At the GAM level, the (0001) face of Al$_2$Nb$_2$Ti$_3$ [R$\bar{3}$m] (20.0 Å thick film) shows a density of states within about 0.2 eV of the Fermi level of 1.205 states/eV per atom.